When the etch step (*O)2Si(OH)2 + H2O(g) + NH3(g) → (*O)Si(OH)3 + *OH + NH3(g) (H2O breaking the Si-O back bond, with NH3 as the proton's relay; once the site has reacted with 1 H2O) on α-cristobalite SiO2(101) with 4.9 single silanols per nm² (1.63 nm² cell) is calculated with r2SCAN+rVV10 (remark: the saddle covers only a later part of the step), the calculated thin-slab band gap including surface states at the transition state is 5.84 eV.